According to HSE06, the (110) surface of ZrTiPdIn (P4mm) (12.8 Å film) has a calculated band gap of 0.00 eV. According to CHGNet 0.3.0+D3(BJ) (machine-learned potential), RbFeO6I(11-20) (P312) (5.0 Å thick film) has a surface energy of 0.70 J/m2. According to r2SCAN, CaV2O4 (I41/amd) has a lattice constant a of 5.993 Å and a lattice constant c of 9.316 Å. According to HISS, the (001) surface of In2Al (C2/c) (13.3 Å film) has a calculated band gap of 0.00 eV.